DFT-LDA gives the (100) surface of SrIrPdGa2 (P4/nmm) (4.3 Å film) (remark: doubtful) a DOS within ~0.2 eV of EF of 0.516 states/eV per atom.